Calculated properties

When Ti(HCl)CpNCl2 adsorbed on N/Ti-terminated TiN(100) is calculated with rev-vdW-DF2 (remark: some starts fell apart, so it may be short-lived), the adsorbate net charge from Bader charge analysis is -1.41 e, the Δφ on adsorption at 1.34 nm² per adsorbate is 0.87 eV and the harmonic ν_max of the adsorbate is 3121 1/cm.

We ran DFT-HSE06 on Sr on La's site next to a vacancy of O in hexagonal La2O3 (P-3m1) (in its lowest form at each charge) (remark: not checked against measurements) and found that its change in defect formation energy at -1.5% volumetric strain under hydrostatic deformation, charge state +1, Fermi level at the VBM is 15 meV, its change in defect formation energy at +1.5% volumetric strain under hydrostatic deformation, charge state +1, Fermi level at the VBM is -25 meV, its ΔE_form (-2% biaxial strain, (001) plane, q = +1, EF at VBM) is 35 meV, its ΔE_form (+2% biaxial strain, (001) plane, q = +1, EF at VBM) is -39 meV, its E_form(ε = -1%) − E_form(ε = 0), uniaxial σ ∥ [100], q = +1, EF = EV, lowest-energy orientation is 34 meV and its E_form(ε = +1%) − E_form(ε = 0), uniaxial σ ∥ [100], q = +1, EF = EV, lowest-energy orientation is 8 meV.